gas-phase protolytic ligand exchange between ReCl<sub>5</sub> and HN(CH<sub>3</sub>)<sub>2</sub> forming Re(N(CH<sub>3</sub>)<sub>2</sub>)Cl<sub>4</sub> and HCl; ωB97X-D3(BJ); ΔS<sub>r</sub>(T = 298 K, P = 1 bar): -10.9 J/(mol K); ZPE correction to ΔH<sub>rxn</sub>: -11.5 kJ mol⁻¹
vapor-phase conversion of VOCl<sub>3</sub> and SiH<sub>2</sub>I<sub>2</sub> into VOCl<sub>2</sub>I and SiH<sub>2</sub>ClI by exchange of ligands; ωB97X-D3(BJ); ΔS<sub>r</sub>(T = 298 K, P = 1 bar): 15.3 J/(mol K); ZPE correction to ΔH<sub>rxn</sub>: 0.4 kJ mol⁻¹
protonolysis reaction PtCl2(CO)2(g) + H2O2(g) → Pt(OOH)Cl(CO)2(g) + HCl(g); ωB97X-D3(BJ); ΔS<sub>r</sub>(T = 298 K, P = 1 bar): -9.2 J/(mol K); ZPE correction to ΔH<sub>rxn</sub>: -10.1 kJ mol⁻¹
the gas-phase ligand exchange MoO2F2 + BCl3 → MoO2ClF + BCl2F; ωB97X-D3(BJ); ΔS<sub>r</sub>(T = 298 K, P = 1 bar): 15.1 J/(mol K); ZPE correction to ΔH<sub>rxn</sub>: 1.6 kJ mol⁻¹
vapor-phase conversion of NiCl<sub>2</sub> and SiH<sub>2</sub>Cl<sub>2</sub> into NiHCl and SiHCl<sub>3</sub> by exchange of ligands; ωB97X-D3(BJ); ΔS<sub>r</sub>(T = 298 K, P = 1 bar): 11.1 J/(mol K); ZPE correction to ΔH<sub>rxn</sub>: -6.9 kJ mol⁻¹
homogeneous gas reaction SiH(CH<sub>3</sub>)<sub>3</sub> + Br → SiH(CH<sub>2</sub>)(CH<sub>3</sub>)<sub>2</sub> + HBr (abstraction by Br); ωB97X-D3(BJ); ΔS<sub>r</sub>(T = 298 K, P = 1 bar): 42.0 J/(mol K); ZPE correction to ΔH<sub>rxn</sub>: -20.2 kJ mol⁻¹
gas-phase ligand swap Hf(N(CH<sub>3</sub>)<sub>2</sub>)4 + BCl<sub>3</sub> → Hf(N(CH<sub>3</sub>)<sub>2</sub>)3Cl + BCl<sub>2</sub>N(CH<sub>3</sub>)<sub>2</sub>; ωB97X-D3(BJ); ΔS<sub>r</sub>(T = 298 K, P = 1 bar): -3.5 J/(mol K); ZPE correction to ΔH<sub>rxn</sub>: 10.0 kJ mol⁻¹
the gas-phase abstraction CoH(PF3)4 + Cl → Co(PF3)4 + HCl; ωB97X-D3(BJ); ΔS<sub>r</sub>(T = 298 K, P = 1 bar): 44.1 J/(mol K); ZPE correction to ΔH<sub>rxn</sub>: -6.2 kJ mol⁻¹
protonolysis reaction W(OH)F5(g) + H2O(g) → W(OH)2F4(g) + HF(g); ωB97X-D3(BJ); ΔS<sub>r</sub>(T = 298 K, P = 1 bar): -8.8 J/(mol K); ZPE correction to ΔH<sub>rxn</sub>: -1.2 kJ mol⁻¹
protonolysis reaction SiCl4(g) + (CH3)2NNH2(g) → SiCl3NHN(CH3)2(g) + HCl(g); ωB97X-D3(BJ); ΔS<sub>r</sub>(T = 298 K, P = 1 bar): -13.2 J/(mol K); ZPE correction to ΔH<sub>rxn</sub>: -13.0 kJ mol⁻¹
vapor-phase conversion of TaH(CH<sub>3</sub>)<sub>2</sub>Cl<sub>2</sub> and SiH<sub>4</sub> into TaH<sub>2</sub>(CH<sub>3</sub>)Cl<sub>2</sub> and SiH<sub>3</sub>CH<sub>3</sub> by exchange of ligands; ωB97X-D3(BJ); ΔS<sub>r</sub>(T = 298 K, P = 1 bar): 12.7 J/(mol K); ZPE correction to ΔH<sub>rxn</sub>: 4.8 kJ mol⁻¹
gas-phase abstraction Mo(PhEt)2 + OH → Mo(cyclo[C(CH2CH2)CHCHCHCHCH])(PhEt) + H2O, PhEt: ethylbenzene; ωB97X-D3(BJ); ΔS<sub>r</sub>(T = 298 K, P = 1 bar): 19.9 J/(mol K); ZPE correction to ΔH<sub>rxn</sub>: -5.6 kJ mol⁻¹